First-principles data

When a Ga atom (neighbours O at 1.82, 1.82 and 1.86 Å; nearest metal Ga at 2.63 Å; 2.13 Å from the defect) at an O vacancy (charge +1; the missing O was bonded to 2 Ga and 1 Zn; nearest metals Ga at 1.1 Å, Ga at 2.1 Å, Zn at 2.4 Å, Zn at 3.1 Å and Zn at 3.6 Å) in amorphous In-Ga-Zn oxide (In:Ga:Zn = 1:3:6) is calculated with HSE06 on r²SCAN geometries (remark: not checked against measurements; a learned potential made the glass; this method's Ga and In couplings were 30 to 70% too small in two measured radicals; the isotropic part lacks core polarization; this form is never the stable one in HSE06), the ⁶⁹Ga isotropic hyperfine coupling constant is 733 MHz, the smallest-magnitude principal value of the ⁶⁹Ga hyperfine tensor is 666 MHz, the ⁶⁹Ga hyperfine coupling A$_{yy}$ (intermediate-magnitude principal value) is 670 MHz and the ⁶⁹Ga HFC tensor principal value of greatest magnitude is 863 MHz.